Calculated properties

a single Ru adatom on Mo(110) with Ru in a quarter of its top layer
functional: transition-state theory on PBEsol with r2SCAN+rVV10's prefactor
remark: not checked against measurements; the added element's arrangement is assumed
single-path hopping rate in the most favorable direction at 25 °C: 0.0021 s⁻¹
single-path hopping rate in the most favorable direction at 100 °C: 2.2 s⁻¹
single-path hopping rate in the most favorable direction at 250 °C: 5700 s⁻¹
single-path hopping rate in the most favorable direction at 400 °C: 450000 s⁻¹

antipolar orthorhombic (Pbca) Hf0.5Zr0.5O2 with Lu on 18.8% of the cation sites and compensating vacancies on 4.69% of the O sites, stress-free, one quasi-random Hf13Zr13Lu6O61 cell
functional: r2SCAN
remark: not checked against measurements; the polar phase is strongly distorted; a more distorted form of the stress-free antipolar phase is lower
energy relative to the polar orthorhombic Pca2_1 phase: -13.9 meV per formula unit

substitutional Mo (Ru site, 4.2 Å deep) in Ru/Si-terminated RuSi(110) (CsCl prototype)
functional: r2SCAN+rVV10 on rescaled rev-vdW-DF2 geometries
remark: the same calculation in rev-vdW-DF2 missed its lab check on pure metals
substitution energy of Mo for Ru relative to bulk Mo and bulk Ru: 1.28 eV

(001)-oriented polar orthorhombic Hf0.5Zr0.5O2 (space group Pca2_1) between short-circuited (110)-oriented molybdenum electrodes, single-domain ordered alloy 8 cation planes thick, atomically sharp interfaces, body-centered cubic molybdenum strained to the film, top contact with yttrium replacing every outermost cation and 1/2 oxygen removed per replaced cation, polarization measured from cubic fluorite and directed away from that contact
functional: RPBE on r2SCAN+rVV10 geometries
remark: not checked against measurements
out-of-plane internal field E_int in the film (positive if parallel to the polarization): -9.1 MV/cm